1. Pnma NiSi(001) on Fdd2 Ba3P4(010), fit 2: r2SCAN+rVV10 with HSE06 band edges (remark: this method failed a lab check: a barrier's change between two metals on one substrate) Schottky barrier Φ_n 0.407 eV, Schottky barrier Φ_p 0.663 eV
2. R-3m PtCoO2(0001) on F-43m GaP(111)B: r2SCAN+rVV10 with HSE06 band edges (remark: this method failed a lab check: a barrier's change between two metals on one substrate) Schottky barrier Φ_n 1.27 eV, Schottky barrier Φ_p 0.945 eV
3. Ir(111) on ThO2(110) (fluorite structure): r2SCAN+rVV10 with HSE06 band edges Schottky barrier Φ_n 3.51 eV
4. Im-3m Ir3Ge7(110) on P212121 BaSiO3(001): r2SCAN+rVV10 with HSE06 band edges (remark: this method failed a lab check: a barrier's change between two metals on one substrate) Schottky barrier Φ_n 2.80 eV, Schottky barrier Φ_p 3.66 eV
5. film of Pd₂Si (0001) (P6̄2m) on BaMg₂As₂ (0001) (P3̄m1): r2SCAN+rVV10 with HSE06 band edges (remark: this method failed a lab check: a barrier's change between two metals on one substrate) Schottky barrier Φ_n 0.682 eV, Schottky barrier Φ_p 0.891 eV
6. Er₃Si₅/AlAs (001) Schottky contact: r2SCAN with HSE06 band edges (remark: this method failed a lab check: a barrier's change between two contacts on one III–V crystal; this method failed a lab check: a barrier's change between two nitrides or other such compounds on Si or Ge; 4f levels left out) Schottky barrier Φ_n 0.424 eV, Schottky barrier Φ_p 1.57 eV
7. film of Pt (111) (Fm3̄m) on AgInO₂ (011̄2) (R3̄m): r2SCAN+rVV10 with HSE06 band edges (remark: this method failed a lab check: a barrier's change between two metals on one substrate) Schottky barrier Φ_n 0.311 eV, Schottky barrier Φ_p 1.31 eV
8. film of Rh (110) (Fm3̄m) on La₂Zr₂O₇ (110) (Fd3̄m): r2SCAN+rVV10 with HSE06 band edges (remark: this method failed a lab check: a barrier's change between two metals on one substrate) Schottky barrier Φ_n 2.28 eV, Schottky barrier Φ_p 3.27 eV